crystal; system; functional; d(Sr-O) to the leaving ligand in the reactant [Å]; cumulative Wiberg-Mayer bond order of the leaving ligand to the remaining fragment; Σq_Bader over the atoms of the leaving ligand, reactant state [e]; electronic dissociation energy with fragments kept at their geometries in the reactant [kJ mol⁻¹]
gas-phase reaction Sr(tfac)2 → Sr(tfac) + tfac; tfac: trifluoroacetylacetonato; PBE0-D3(BJ); 2.382; 0.27; -0.86; 553
gas-phase reaction Sr(acac)2 → Sr(acac) + acac; acac: acetylacetonato; PBE0-D3(BJ); 2.374; 0.28; -0.86; 539